Computed values

| Crystal | Space group | Case | Method | Remark | Result |
|---|---|---|---|---|---|
| Mg3SeS2 | Cc | holes | r2SCAN + SOC | - | absolute Seebeck coefficient S(T = 900 K) at doping level N = 1e+18 cm⁻³ 790 μV/K; absolute Seebeck coefficient S(T = 900 K) at doping level N = 1e+19 cm⁻³ 592 μV/K; absolute Seebeck coefficient S(T = 900 K) at doping level N = 1e+20 cm⁻³ 394 μV/K; absolute Seebeck coefficient S(T = 900 K) at doping level N = 1e+21 cm⁻³ 201 μV/K |
| BaSF | C2/m, monoclinic | negative charge carriers (e⁻) | HSE06 + SOC | - | absolute Seebeck coefficient S(T = 900 K) at doping level N = 1e+18 cm⁻³ -788 μV/K; absolute Seebeck coefficient S(T = 900 K) at doping level N = 1e+19 cm⁻³ -589 μV/K; absolute Seebeck coefficient S(T = 900 K) at doping level N = 1e+20 cm⁻³ -391 μV/K; absolute Seebeck coefficient S(T = 900 K) at doping level N = 1e+21 cm⁻³ -196 μV/K |
| HfScCuS4 | Imma, orthorhombic | - | HSE06 + SOC | - | undoped electrical conductivity over relaxation time along the a axis at 600 K 0.00071 ×10¹⁸ per Ω m s; undoped electrical conductivity over relaxation time along the a axis at 900 K 0.025 ×10¹⁸ per Ω m s; b-axis electrical conductivity per relaxation time σ/τ of the undoped material at 600 K 0.00068 ×10¹⁸ per Ω m s; b-axis electrical conductivity per relaxation time σ/τ of the undoped material at 900 K 0.024 ×10¹⁸ per Ω m s; intrinsic c-axis conductivity per unit relaxation time (σ_c/τ) at T = 600 K 0.00059 ×10¹⁸ per Ω m s; intrinsic c-axis conductivity per unit relaxation time (σ_c/τ) at T = 900 K 0.020 ×10¹⁸ per Ω m s |
| Sn3PdBa | I4mm, tetragonal | - | r²SCAN | without LO-TO splitting | top zone-centre optical mode 165 cm⁻¹ |
| MgSrF4 | Cmcm, orthorhombic | positive charge carriers (holes) | HSE06 + SOC | The holes are so heavy that they may hop rather than move in bands, which the calculation assumes | maximum power factor per unit relaxation time (PF/τ) at 300 K 15 ×10¹⁰ W/(m K² s); maximum power factor per unit relaxation time (PF/τ) at 600 K 22 ×10¹⁰ W/(m K² s); maximum power factor per unit relaxation time (PF/τ) at 900 K 24 ×10¹⁰ W/(m K² s) |
| monoclinic TaLaO4 | P2_1/c, monoclinic | at 300 K | r²SCAN | - | Λ_median of heat-carrying phonons 8.5 nm; median phonon group velocity (heat-carrying modes) 2.3 km/s; median phonon lifetime (heat-carrying modes) 3.8 ps |
| ZnNbO3F | C2/m | at 300 K | r²SCAN | - | κ_ph 5.0 W/m·K; monoisotopic lattice thermal conductivity 5.0 W/m·K; lattice contribution to the thermal conductivity with 100 nm grains 3.8 W/m·K; lattice thermal diffusivity 2.0 mm²/s; C_V 2.43 MJ/(m³ K); anharmonic phonon linewidth as a percentage of phonon frequency (weighted by heat capacity) 2.9 |
| Ti2Gd2O7 | Fd-3m, cubic | - | PBEsol | has imaginary modes; without LO-TO splitting | top zone-centre optical mode 757 cm⁻¹ |
| GeSeS | Pmm2, orthorhombic | at 600 K | r2SCAN+rVV10 | - | 50% thermal conductivity accumulation frequency 59 cm⁻¹; 90% thermal conductivity accumulation frequency 130 cm⁻¹ |
| URh2O6 | P4_2/mnm, tetragonal | - | r²SCAN | - | rms vibrational amplitude of rhodium along a single axis at T = 298 K 0.054 Å; rms vibrational amplitude of uranium along a single axis at T = 298 K 0.055 Å; rms vibrational amplitude of oxygen along a single axis at T = 298 K 0.080 Å |
| MgB2F8 | C2/m, monoclinic | positive charge carriers (holes) | HSE06 + SOC | The holes are so heavy that they may hop rather than move in bands, which the calculation assumes | absolute Seebeck coefficient S(T = 600 K) at doping level N = 1e+18 cm⁻³ 863 μV/K; absolute Seebeck coefficient S(T = 600 K) at doping level N = 1e+19 cm⁻³ 665 μV/K; absolute Seebeck coefficient S(T = 600 K) at doping level N = 1e+20 cm⁻³ 467 μV/K; absolute Seebeck coefficient S(T = 600 K) at doping level N = 1e+21 cm⁻³ 270 μV/K |
| FeVP2O8F2 | P-1, triclinic | at 600 K | r2SCAN+U | - | κ_L ∥ a (within one 100 nm grain) 3.4 W/m·K; b-axis κ_ph within one 100 nm crystallite 2.6 W/m·K; single-grain lattice thermal conductivity κ_l (c axis, 100 nm grain) 3.2 W/m·K |
| PtNiSr3O6 | R-3c, rhombohedral | - | r2SCAN+U and HSE06 | - | electronic part of the relative permittivity (ε_el) 4.18; ionic contribution to the dielectric constant 8.62; refractive index n 2.04; birefringence magnitude 0.160; optical reflectivity at photon energies below E_g 0.118; electronic polarisability 18.3 Å³ per formula unit |
| ZnMnGa4Se8 | C2 | - | r2SCAN+rVV10 and PBEsol+U | signs depend on the cell's orientation | piezoelectric polarisation per unit strain, e14 0.02 C/m2; piezoelectric polarisation per unit strain, e16 0.07 C/m2; piezoelectric polarisation per unit strain, e21 0.11 C/m2; piezoelectric polarisation per unit strain, e22 0.00 C/m2; piezoelectric polarisation per unit strain, e23 -0.11 C/m2; piezoelectric polarisation per unit strain, e25 0.00 C/m2 |
| VMgF6 | P-1, triclinic | - | r2SCAN+U and HSE06 | - | static dielectric constant κ 6.2 |
| Sr2NaIO6 | P2_1/c, monoclinic | - | r²SCAN | - | largest phonon frequency in the Brillouin zone 748 cm⁻¹; highest LO phonon frequency at Γ 748 cm⁻¹; average phonon frequency ⟨ω⟩ 335 cm⁻¹; T_D derived from the average phonon frequency 643 K; maximum phonon gap width Δω_max 125 cm⁻¹; zero-point energy 62.3 meV atom⁻¹ |
| LaAgC2O6 | C2/c, monoclinic | - | r²SCAN | - | centre of the most intense infrared absorption band 1363 cm⁻¹; integrated IR intensity (strongest peak) 2956 km/mol; total IR intensity 8493 km/mol; highest longitudinal-optic (LO) polar mode frequency 1596 cm⁻¹ |
| SnIn2Ni3 | P6/mmm, hexagonal | - | PBEsol + SOC | - | SC transition temperature (mu star = 0.10) 0.00 K; SC transition temperature (mu star = 0.16) 0.00 K |
| ordered Cd0.5Zn0.5S | Pna2_1, orthorhombic | - | r²SCAN | - | maximum thickness-shear-mode (TSM) coupling coefficient k² 2.6 %; largest effective transverse piezoelectric coefficient of a clamped film 0.36 C/m2; largest energy harvesting figure of merit e_31,f²/ε 1.6 GPa |
| TlHCO2 | Pnna | electrons | r2SCAN + SOC | - | peak τ-scaled power factor σS²/τ at 300 K under the constraint abs(S) ≥ 100 μV K⁻¹ 6.2 ×10¹⁰ W/(m K² s) |
| Al2Sr3N4 | Pnna, orthorhombic | at 600 K | r²SCAN | - | 100 × F_cubic/F_harmonic at classical thermal displacements 20; percentage contribution of four-phonon processes to the scattering of heat-carrying phonons 11; percentage contribution of tunneling to thermal conductivity 31 |
| AlMgON | Pca2_1, orthorhombic | - | r²SCAN | - | centre of the most intense infrared absorption band 706 cm⁻¹; integrated IR intensity (strongest peak) 557 km/mol; total IR intensity 3081 km/mol; highest longitudinal-optic (LO) polar mode frequency 879 cm⁻¹ |
| ZrLi2N2 | P-3m1, trigonal | - | r²SCAN | - | calculated smallest valence-to-conduction band separation at the same k-point 2.80 eV |
| Mn2SrBaO6 | P6_3/mmc, hexagonal | at 300 K | r2SCAN+U | - | lattice contribution to the thermal conductivity parallel to a 4.6 W/m·K; lattice thermal conductivity along [010] 4.6 W/m·K; lattice thermal conductivity κ_l in the c direction 5.0 W/m·K |